Computed values

NbMn2S6 [C2/m, #12], sheet, 2 layers; r²SCAN+D3(BJ); work function: 5.51 eV
Ti4GaC2 [Cmcm, #63], neutral Va_{Ti} center (14-fold site), 42-atom cell, from the pure elements; HSE06 (remark: doubtful: it includes the strain energy of another functional's geometry); formation energy: 4.14 eV
Ti2Pd2Sn [R-3m, #166]; PET-OMat-S (machine-learned potential); volume: 16.9 Å³ per atom
CoPtSi2 [P21, #4]; MACE-MPA-0 (machine-learned potential); lowest optical phonon at the zone centre (negative if imaginary): 80.13 cm⁻¹